| Compound | Symmetry | Method | Result |
|---|---|---|---|
| HfPdCu₂ | Pmmn | r²SCAN | total DOS at the Fermi energy calculated with SOC 0.42 per eV per atom |
| Mg₂IrCu | P4/mmm | r²SCAN | volume-specific absorption cross-section σ_abs/V of a small sphere in H₂O (400–700 nm) 19 μm²/μm³; volume-specific absorption cross-section σ_abs/V of a small sphere in H₂O (700–1350 nm) 4.1 μm²/μm³ |
| La₅YP₆ | C2/m | r2SCAN+rVV10 | mean La Bader volume 22.1 Å³; mean Y Bader volume 16.1 Å³; mean P Bader volume 32.6 Å³ |
| Dy₃Si₂O₆Cl₅ | C2/m | r²SCAN | number of 5d electrons per dysprosium atom in filled states 1.2; centroid of the occupied Dy 5d PDOS (E_VBM = 0) -2.24 eV; number of 3p electrons per silicon atom in filled states 0.9; centroid of the occupied Si 3p PDOS (E_VBM = 0) -4.45 eV; number of 2p electrons per oxygen atom in filled states 5.1; centroid of the occupied O 2p PDOS (E_VBM = 0) -2.61 eV |